Computed values

Formula & System & Theory & Remark & Reaction energy of the ligand's uptake [eV] \\
\hline
(100) HfF4 & reaction Hf(OCH3)2* + F* + Si(CH3)3(OCH3)(g) → Hf(OCH3)3* + SiF(CH3)3(g) at a top Hf atom (originally bonded to 6 F), 1.52 nm² slab cell & ωB97M-V//r²SCAN+rVV10 & not checked against measurements; a state may be metastable & -0.14 \\
pristine β-Ga2O3(010) & reaction Ga(acac)* + Hacac(g) → Ga(acac)2* + H* (on O) at a top Ga atom (originally bonded to 3 O), 1.37 nm² slab cell & rev-vdW-DF2//r²SCAN+rVV10 & not checked against measurements; a state may be metastable; crowded by its periodic images; the surface is metastable, as it has a lower form & -2.48 \\
bare α-Fe2O3(01-12) & reaction Fe(acac)2* + Hacac(g) → Fe(acac)3* + H* (on O) at a top Fe atom (originally bonded to 5 O), 1.35 nm² cell & rev-vdW-DF2//r²SCAN+rVV10 & not checked against measurements; a state may be metastable; crowded by its periodic images & -1.12 \\
m-ZrO2(-111) fluorinated to 18.0 F per nm² & reaction Zr* + pyridine(g) → Zr(py)* (py = pyridine) at a top Zr atom (originally bonded to already come out onto the surface, 6.4 Å from its site, and has 6 F), rebuilt surface structure, A_cell = 1.33 nm² & rev-vdW-DF2//r²SCAN+rVV10 & not checked against measurements; includes a rearrangement of the surface; the surface has many rebuilt forms, and lower ones may exist; the surface is metastable, as it has a lower form & -1.50 \\
α-AlF3(11-20) & reaction Al(Me2amd)* + F* + H(Me2amd)(g) → Al(Me2amd)2* + HF(g) (Me2amd = N,N'-dimethylacetamidinate) at a top Al atom (originally bonded to 5 F), 1.39 nm² cell & rev-vdW-DF2//r²SCAN+rVV10 & not checked against measurements & -0.29 \\
a-HfO2 surface, F surface density 6.7 nm⁻² & reaction HfH2* + F* + SiH4(g) → HfH3* + SiH3F(g) at a top Hf atom (originally bonded to 5 F and 1 O), 1.19 nm² slab cell & ωB97M-V//r²SCAN+rVV10 & not checked against measurements; one patch of a glass that a learned potential made; the surface is metastable, as it has a lower form & 0.94 \\
clean (-111) facet of m-HfO2 & reaction Hf(HCOO)2* + HCOOH(g) → Hf(HCOO)3* + H* (on O) at a top Hf atom (originally bonded to 6 O), 1.31 nm² slab cell & rev-vdW-DF2//r²SCAN+rVV10 & not checked against measurements; a state may be metastable & -1.57 \\
bare Cu2O(111) & reaction Cu* + Hhfac(g) → Cu(hfac)* + H* (on O) at a top Cu atom (originally bonded to 1 O), 1.24 nm² cell & r²SCAN+rVV10 & not checked against measurements & -1.71 \\
(01-12) InF3 & reaction In* + F* + HI(g) → InI* + HF(g) at a top In atom (originally bonded to 6 F), 1.17 nm² slab cell & ωB97M-V//r²SCAN+rVV10 & not checked against measurements & -0.60 \\
GaF3 in the amorphous phase & reaction Ga(hfac)* + F* + Hhfac(g) → Ga(hfac)2* + HF(g) at a top Ga atom (originally bonded to 5 F), 1.39 nm² slab cell & rev-vdW-DF2//r²SCAN+rVV10 & not checked against measurements; crowded by its periodic images; one site of one small amorphous model & 0.27 \\
bare α-Al2O3(0001) & reaction Al* + Hacnac(g) → Al(acnac)* + H* (on O) (acnac = 4-iminopent-2-en-2-olate) at a top Al atom (originally bonded to 3 O), 1.37 nm² cell & HSE06-D3(BJ)//r²SCAN+rVV10 & not checked against measurements & -3.19 \\
(001) SnF4 & reaction SnCl* + F* + HCl(g) → SnCl2* + HF(g) at a top Sn atom (originally bonded to 6 F), 1.65 nm² slab cell & r²SCAN+rVV10 & not checked against measurements; a state may be metastable & 0.50 \\
β-ZrF4 (100) surface & reaction Zr* + F* + SiCl4(g) → ZrCl* + SiFCl3(g) at a top Zr atom (originally bonded to 6 F), 1.54 nm² slab cell & HSE06-D3(BJ)//r²SCAN+rVV10 & not checked against measurements & -0.26 \\
bare bixbyite In2O3(111) surface & reaction In* + CH3OH(g) → In(OCH3)* + H* (on O) at a top In atom (originally bonded to 5 O), 1.78 nm² slab cell & r²SCAN+rVV10 & not checked against measurements; a state may be metastable & -0.74 \\
(100) LiF & reaction Li* + pyridine(g) → Li(py)* (py = pyridine) at a top Li atom (originally bonded to 5 F), 1.18 nm² slab cell & HSE06-D3(BJ)//r²SCAN+rVV10 & not checked against measurements & -0.63 \\
HfF4 in the amorphous phase & reaction HfH2* + F* + H2(g) → HfH3* + HF(g) at a top Hf atom (originally bonded to 6 F), 1.39 nm² slab cell & HSE06-D3(BJ)//r²SCAN+rVV10 & not checked against measurements; includes a rearrangement of the surface; one site of one small amorphous model & 1.67 \\